First-principles data

* CuAu-ordered Ga$_{0.5}$Al$_{0.5}$As [P-4m2], -3.6% uniaxial deformation along [001]: GFN1-xTB (tight binding) energy relative to the unstrained cell 4.449 meV/atom, uniaxial stress, positive in tension -1.629 GPa